Calculated properties

Task: estimate the PBEsol on r²SCAN+rVV10 geometries result for an unsupported 5-cation-layer HfO2 (101) slab cleaved from the tetragonal P42/nmc phase (top and bottom surfaces each with 2 O swapped for as many NH per 45 Å², Miller indices of the 3.6 × 3.6 × 5.2 Å cell) (remark: not checked against measurements).
Answer: E(parent bulk) − E(monoclinic P21/c bulk) 134.8 meV per cation

Q: What does LDA on r²SCAN+rVV10 geometries give for a polar o-phase (Pca21) ZrO2 (101) film with 8 layers of metal ions and vacuum on both sides (polar axis ∥ c, surface O-to-F exchange (2 F per O) at a coverage of 2 exchanged O per 37 Å² on each face) (remark: not checked against measurements)?
A: The E(parent bulk) − E(monoclinic P21/c bulk) is 40.1 meV per cation.

Q: What does PBEsol on r²SCAN+rVV10 geometries give for an unsupported 10-cation-layer Hf0.5Zr0.5O2 (112) slab cleaved from the tetragonal P42/nmc phase (indexed with a = 3.6 Å, b = 3.6 Å, c = 5.2 Å, alternating Hf/Zr layers, no adsorbates) (remark: not checked against measurements)?
A: The E(parent bulk) − E(monoclinic P21/c bulk) is 106.6 meV per cation.